DFT-HSE06 gives interstitial F in alpha-quartz SiO2 [P3221] (charge 0, spin 1/2, about C1 symmetry, nucleus: O with 2 Si at 1.61 to 1.62 Å, 2.21 Å from the atom with the most spin) a principal ¹⁷O hyperfine value (smallest in size) of -49.1 MHz, a principal ¹⁷O hyperfine value (middle in size) of -49.6 MHz, a principal ¹⁷O hyperfine value (largest in size) of -121 MHz and a core-polarization part of the isotropic ¹⁷O hyperfine coupling of 18.5 MHz.
DFT-HSE06 gives a substitutional Mg impurity at the Hf site in ordered Hf$_{0.5}$Zr$_{0.5}$O$_2$ [Pc, #7] (polar orthorhombic phase, Hf and Zr in alternate (001) planes, charge -1, spin 1/2, about C1 symmetry, nucleus: O with 1 Mg at 2.11 Å, 1 Hf at 2.26 Å and 1 Zr at 2.28 Å, with the most spin) a principal ¹⁷O hyperfine value (smallest in size) of 78.7 MHz, a principal ¹⁷O hyperfine value (middle in size) of 80.0 MHz, a principal ¹⁷O hyperfine value (largest in size) of -299 MHz and a core-polarization part of the isotropic ¹⁷O hyperfine coupling of 108 MHz.